{"formula": "antifluorite dipotassium telluride", "case": "Li_{i}, in the growth limit that most favours this defect", "xc": "r²SCAN+rVV10 with HSE06 band edges", "remark": "further charges may be stable", "energy of formation for net charge +1 with the electron chemical potential at the VBM [eV]": -1.34, "energy of formation for net charge -1 with the electron chemical potential at the VBM [eV]": 4.99}
{"formula": "RbSmO2", "sg": "R-3m", "case": "Sm vacancy, in the growth that favours it most", "xc": "r²SCAN with HSE06 band edges", "energy of formation for net charge +1 with the electron chemical potential at the VBM [eV]": 3.98, "energy of formation for net charge 0 with the electron chemical potential at the VBM [eV]": 4.76, "energy of formation for net charge -2 with the electron chemical potential at the VBM [eV]": 6.84, "energy of formation for net charge -3 with the electron chemical potential at the VBM [eV]": 8.73}